formula; symmetry; method; remark; energy of mixing ΔE_mix (reference states: Ga3AsSb2 and Ga3AsP2, both in space group Cmc21) [meV/atom]
monoclinic Ga3AsSbP; Cm; vdW-DF-cx; doubtful: it includes the strain energy of another functional's geometry; 22.27